When the reaction Si3H8(g) → Si2H5* + SiH3* (dissociative adsorption; Si2H5 goes to the Ge atom and SiH3 to the Sn atom) at neighbouring atoms of two dimers in one row (bare Ge and bare Sn) on otherwise hydrogen-terminated Ge(001) 2x1 surface (surface cell area 2.56 nm²) is calculated with r2SCAN+rVV10, the Si-Ge distance at the transition state (a bond that the reaction forms) is 2.56 Å, the Si-Sn distance at the transition state (a bond that the reaction forms) is 2.94 Å, the Si-Si distance at the transition state (a bond that the reaction breaks) is 2.52 Å and the lower bound on the transition state's imaginary frequency is 75 cm-1.